hexagonal Nb-Au compound Nb4Au3 in #191 by PET-MAD-S 1.6 (machine-learned potential) (remark: without LO-TO splitting) -> top optical phonon 312 cm⁻¹
Ti3GaC in Pm-3m, -3% biaxial strain in the (001) plane by vdW-DF -> density of states within about 0.2 eV of the Fermi level 0.709 states/eV per atom, energy relative to the unstrained cell 29.44 meV/atom, mean in-plane stress, positive in tension -11.13 GPa
monoclinic C2N4O4Te3 in #15 by r2SCAN+D3(BJ) -> mean distance from the Te site to its 2 nearest neighbours 1.972 Å
monoclinic magnesium silver aluminum selenide (MgAgAlSe3) in #8, -2% uniaxial strain along [010] by PET-OMat-S (machine-learned potential) -> volume 26 Å³ per atom
orthorhombic In2Al2SbAs3 in #65 by PET-MAD-S 1.6 (machine-learned potential) -> lowest optical phonon at the zone centre (negative if imaginary) -89.44 cm⁻¹
tetragonal Mo-Au compound Mo3Au2 in #139 by PET-MAD-S 1.6 (machine-learned potential) -> elastic constant C44 78.88 GPa, Poisson's ratio (Hill average) 0.349
orthorhombic U-Cr compound UCr2 in #74 by SevenNet-0 (machine-learned potential) (remark: doubtful: the cell is unstable against strain in DFT) -> shear modulus (Hill average) 25.05 GPa, Young's modulus (Hill average) 71.87 GPa, Poisson's ratio (Hill average) 0.435, longitudinal speed of sound in a polycrystal 4.161 km/s, transverse speed of sound in a polycrystal 1.414 km/s, elastic Debye temperature 193.7 K
Ag5Al2 in P-1 by PBEsol -> density of states within about 0.2 eV of the Fermi level 0.264 states/eV per atom